Computed values

- borophosphosilicate glass (BPSG) with 3 B and 2 P atoms per 14 Si atoms (Si$_{28}$B$_{6}$P$_{4}$O$_{75}$ cell), one Ne atom, at one cell's bottleneck, in a ring of 5 Si, 1 B, 1 P and 7 O atoms, centred 2.25 Å from the nearest atom of the undisturbed glass, closest contact Ne to B 2.47 Å: transition-state theory on r²SCAN+rVV10 (remark: not checked against measurements; the glass is a bond-switching model; uncertain by an order of magnitude or more; a real film may be far more permeable) log10 permeability coefficient (mol m⁻¹ s⁻¹ Pa⁻¹) for that cell at 25 °C, dilute gas -17.0, log10 permeability coefficient (mol m⁻¹ s⁻¹ Pa⁻¹) for that cell at 200 °C, dilute gas -15.7, log10 permeability coefficient (mol m⁻¹ s⁻¹ Pa⁻¹) for that cell at 400 °C, dilute gas -15.1, log10 permeability coefficient (mol m⁻¹ s⁻¹ Pa⁻¹) for that cell at 900 °C, dilute gas -14.4
- vitreous HfAl$_{2}$O$_{5}$, one He atom, at one cell's bottleneck, in a ring of 4 Al and 4 O atoms, centred 1.26 Å from the nearest atom of the undisturbed glass, closest contact He to Al 1.84 Å: transition-state theory on r²SCAN+rVV10 (remark: not checked against measurements; a learned potential made the glass; bonds of the glass change; uncertain by an order of magnitude or more; a real film may be far more permeable) log10 permeability coefficient (mol m⁻¹ s⁻¹ Pa⁻¹) for that cell at 25 °C, dilute gas -50.1, log10 permeability coefficient (mol m⁻¹ s⁻¹ Pa⁻¹) for that cell at 200 °C, dilute gas -36.6, log10 permeability coefficient (mol m⁻¹ s⁻¹ Pa⁻¹) for that cell at 400 °C, dilute gas -29.7
- organosilicate glass (SiCOH) in porous form (methyl:Si = 2:3, cell formula Si$_{27}$C$_{18}$O$_{45}$H$_{54}$), one Xe atom: transition-state theory on PBE0-D3(BJ) on r²SCAN+rVV10 geometries (remark: not checked against measurements; the glass is a bond-switching model; uncertain by an order of magnitude or more; a real film may be far more permeable; in some cells the gas only turns or shifts at the saddle, or one of the path's saddles is unconfirmed, so the barrier may be too low, or the top is approximate, as no saddle converged) median log10 gas permeability over 5 cells (mol·m⁻¹·s⁻¹·Pa⁻¹, dilute limit, 25 °C) -11.7, median log10 gas permeability over 5 cells (mol·m⁻¹·s⁻¹·Pa⁻¹, dilute limit, 200 °C) -12.4, median log10 gas permeability over 5 cells (mol·m⁻¹·s⁻¹·Pa⁻¹, dilute limit, 400 °C) -12.8
- amorphous SiOCN with 11% H (modelled as Si40O40N18C10H14), one Ar atom, at one cell's bottleneck, in a ring of 9 Si, 6 N and 3 O atoms, centred 1.59 Å from the nearest atom of the undisturbed glass, closest contact Ar to H 2.31 Å: transition-state theory on r²SCAN+rVV10 (remark: not checked against measurements; the glass is a bond-switching model; uncertain by an order of magnitude or more; a real film may be far more permeable) log10 permeability coefficient (mol m⁻¹ s⁻¹ Pa⁻¹) for that cell at 200 °C, dilute gas -25.5, log10 permeability coefficient (mol m⁻¹ s⁻¹ Pa⁻¹) for that cell at 400 °C, dilute gas -22.1